Simulation summary

Q: What does PBEsol on r²SCAN+rVV10 geometries give for perovskite SrZrO3 with 1 Ge for Zr in 8 formula units (stress-free, space group P-1, pseudocubic axes a ≤ b ≤ c) (remark: not checked against measurements)?
A: The ⟨Z*_aa⟩ of Ge is 4.86 e, the avg. Ge Born effective charge (BEC, bb component) is 4.84 e, the average Born effective charge of Ge along the c axis is 4.88 e, the ⟨Z*_aa⟩ of O is -2.75 e, the avg. O Born effective charge (BEC, bb component) is -2.76 e and the average Born effective charge of O along the c axis is -2.76 e.